(001)-oriented Al5 Co1 surface (#10), 19.4 Å thick layer | PET-OMat-S (machine-learned potential) | specific surface energy 0.79 J/m^2
(110)-oriented zinc-blende gallium(III) phosphide surface (#216), 5.8 Å thick layer | SCAN (remark: doubtful: it includes the strain energy of another functional's geometry) | specific surface energy 0.97 J/m^2 [lab value: surface energy = 1.5 J/m² (single crystal, (110) face, indentation bend fracture)]
(010)-oriented Pb3 S5 Sn2 surface (#12), 11.7 Å thick layer | r²SCAN | specific surface energy 0.07 J/m^2
(110)-oriented chromium tantalate surface (#109), 7.0 Å thick layer | PBEsol | specific surface energy 1.36 J/m^2
(110)-oriented Cd1 Te2 Zn1 surface (#122), 11.1 Å thick layer | PBE | specific surface energy 0.26 J/m^2
(110)-oriented sphalerite-type zinc telluride surface, 12.7 Å thick layer | CHGNet 0.3.0 (machine-learned potential) | specific surface energy 0.09 J/m^2 [lab value: surface energy = 0.56 J/m² ((110) face, fracture energy, fracture experiments)]
(11-20)-oriented ilmenite-type magnesium metagermanate surface, 5.0 Å thick layer | LDA (remark: doubtful: it includes the strain energy of another functional's geometry) | specific surface energy 1.65 J/m^2
(100)-oriented O6 Sr2 Ti1 Zr1 surface (#87), 5.7 Å thick layer | MACE-MPA-0+D3(BJ) (machine-learned potential) | specific surface energy 1.11 J/m^2
(10-10)-oriented NiAs-type SnCu surface, 3.6 Å thick layer | PBEsol | specific surface energy 0.81 J/m^2
(001)-oriented 3C-elemental silver surface, 6.2 Å thick layer | SCC-DFTB (tight binding) | specific surface energy 1.26 J/m^2 [lab value: Ag (Fm-3m): mean surface energy = 1.12 J/m² (solid at melting point)]
(11-20)-oriented Cu2 Ga1 O4 Sc1 surface (#164), 6.2 Å thick layer | r2SCAN+D3(BJ) | specific surface energy 1.25 J/m^2
(10-10)-oriented Ag1 Ni1 Sn2 surface (#164), 7.2 Å thick layer | PET-OMAD-S (machine-learned potential) | specific surface energy 0.88 J/m^2
(10-10)-oriented wurtzite aluminium phosphide surface, 16.7 Å thick layer | r²SCAN (remark: doubtful: it includes the strain energy of another functional's geometry) | specific surface energy 0.92 J/m^2
(001)-oriented Ga1 H3 Zr1 surface (#63), 5.5 Å thick layer | LDA (remark: doubtful: it includes the strain energy of another functional's geometry) | specific surface energy 0.91 J/m^2
(100)-oriented α-molybdenum digermanide surface, 9.5 Å thick layer | LDA (remark: doubtful: it includes the strain energy of another functional's geometry) | specific surface energy 2.17 J/m^2
(111)-oriented fcc copper surface, 10.5 Å thick layer | EAM (force field) | specific surface energy 1.50 J/m^2 [lab value: Cu (Fm-3m): mean surface energy = 1.67 J/m²]
(10-10)-oriented Mg2 S3 Se3 Sn1 Zn3 surface (#157), 12.1 Å thick layer | LDA (remark: doubtful: it includes the strain energy of another functional's geometry) | specific surface energy 0.38 J/m^2
(100)-oriented As1 P1 Ta1 surface (#12), 8.0 Å thick layer | PBE | specific surface energy 1.33 J/m^2
(11-20)-oriented Al1 Fe1 La2 O6 surface (#148), 11.1 Å thick layer | MACE-MPA-0 (machine-learned potential) (remark: not the ground state) | specific surface energy 0.94 J/m^2
hcp Mg (P63/mmc), (0001) surface, 7.7 Å film | rSCAN (remark: doubtful: it includes the strain energy of another functional's geometry) | specific surface energy 0.57 J/m^2 [lab value: Mg (P63/mmc): mean surface energy = 0.79 J/m²]
(010)-oriented O2 Rh1 S2 W1 surface (#65), 4.0 Å thick layer | PET-MAD-S 1.6 (machine-learned potential) | specific surface energy 1.68 J/m^2
(001)-oriented Al3 Ru2 surface (#139), 21.5 Å thick layer | LDA (VWN) (remark: doubtful: it includes the strain energy of another functional's geometry) | specific surface energy 1.50 J/m^2
(010)-oriented Ge1 Si5 W3 surface (#42), 6.9 Å thick layer | PET-OMat-S (machine-learned potential) | specific surface energy 2.12 J/m^2
(100)-oriented Ba1 Ge1 Li2 S4 surface (#121), 10.0 Å thick layer | PET-OMAD-S (machine-learned potential) | specific surface energy 0.45 J/m^2